First-principles data

Sb10S3 [R-3m, no. 166] by r2SCAN -> mean absorption cross section per unit volume of a small sphere in water at wavelengths from 400 to 700 nm 8.3 μm² per μm³
Zr4Pd2O [Fd-3m, no. 227], wavelength: 633, thickness: 10 by PBEsol -> mean absorption cross section per unit volume of a small sphere in water at wavelengths from 400 to 700 nm 14.1 μm² per μm³, mean absorption cross section per unit volume of a small sphere in water at wavelengths from 700 to 1350 nm 5.1 μm² per μm³, average interband ε2 from 800 to 2500 nm 40.9
CrB-type LaGa [Cmcm], wavelength: 633, thickness: 10 by PBEsol -> mean absorption cross section per unit volume of a small sphere in water at wavelengths from 400 to 700 nm 19.6 μm² per μm³, mean absorption cross section per unit volume of a small sphere in water at wavelengths from 700 to 1350 nm 5.2 μm² per μm³, average interband ε2 from 800 to 2500 nm 37.2
La3Au2N [Cmcm, no. 63], wavelength: 633, thickness: 10 by PBEsol -> mean absorption cross section per unit volume of a small sphere in water at wavelengths from 400 to 700 nm 24.8 μm² per μm³, mean absorption cross section per unit volume of a small sphere in water at wavelengths from 700 to 1350 nm 7.2 μm² per μm³, average interband ε2 from 800 to 2500 nm 33.9
Sr5Sn3 [I4/mcm, no. 140] by r2SCAN -> mean absorption cross section per unit volume of a small sphere in water at wavelengths from 400 to 700 nm 17.0 μm² per μm³
V2AlB6 [P6/mmm, no. 191], wavelength: 633, thickness: 10 by PBEsol -> mean absorption cross section per unit volume of a small sphere in water at wavelengths from 400 to 700 nm 18.4 μm² per μm³, mean absorption cross section per unit volume of a small sphere in water at wavelengths from 700 to 1350 nm 4.1 μm² per μm³, average interband ε2 from 800 to 2500 nm 47.6
V6SiC3 [P21/m, no. 11], wavelength: 633, thickness: 10 by PBEsol -> mean absorption cross section per unit volume of a small sphere in water at wavelengths from 400 to 700 nm 13.9 μm² per μm³, mean absorption cross section per unit volume of a small sphere in water at wavelengths from 700 to 1350 nm 4.3 μm² per μm³, average interband ε2 from 800 to 2500 nm 45.5
TiSe5 [Cmcm, no. 63] by r2SCAN -> mean absorption cross section per unit volume of a small sphere in water at wavelengths from 400 to 700 nm 14.9 μm² per μm³